With r²SCAN+rVV10, we obtain for Li2Sr3Mg2Bi4 (#164) an electron DOS effective mass of 1.1 m_0, a 300 K effective density of conduction-band states NC of 2.8e+19 per cm³, a splitting between the lowest and second-lowest conduction bands of 0.16 eV, an effective mass (holes) of 0.42 m_0, a mh* (DOS) of 0.67 m_0 and a NV (300 K) of 1.4e+19 per cm³.